Compound; Space group; System; Functional; Remark; Result
barium metavanadate; Ccce; -; r2SCAN+rVV10; -; magnetic moment 0.0 μB per atom
chromium(II,III) fluoride; C2/c; temperature: 300; Boltzmann equation in PET-OMat, on a structure that the potential relaxed and DFT didn't; without scattering by spins; "MLIP-based phonon thermal conductivity in the b direction at 300 K from Boltzmann transport theory 3.49 W/m-K; MLIP-based BTE lattice thermal conductivity along c at 300 K 3.19 W/m-K"
Li2Ge2S5; Pmm2; -; r2SCAN+D4; -; "G 18 GPa; modulus of elasticity in tension 47 GPa"
Ca2Pd2Ge; P4/mbm; -; DFT-r2SCAN; -; "D_calc 5.79 g/cm³; E_compound − E_competing phases 196 meV/atom; cohesive energy 3.87 eV/atom; D(EF) 0.62 per eV per atom"
GaB4N5; P3; -; DFT-r2SCAN; -; magnetic moment 0.0 μB per atom
MgBe4Se5; I-4; -; DFT-r2SCAN; -; calculated VBM–CBM gap 3.3 eV
Na4TeBr2; Cmmm; -; DFT-r2SCAN; -; "D_calc 2.52 g/cm³; E_compound − E_competing phases 184 meV/atom; cohesive energy 2.65 eV/atom"
MgGe4Te5; I4; -; r2SCAN+rVV10; -; "D_calc 5.95 g/cm³; cohesive energy 3.27 eV/atom"